Task: estimate the LDA result for NiTiSi₂ (space group Pmn2₁) (remark: doubtful: it includes the strain energy of another functional's geometry).
Answer: formation energy per atom -0.64 eV/atom

Task: estimate the r²SCAN+SOC result for Rh₃RuZr₂Hf₂ (space group P1) (remark: doubtful: it includes the strain energy of another functional's geometry).
Answer: formation energy per atom -0.84 eV/atom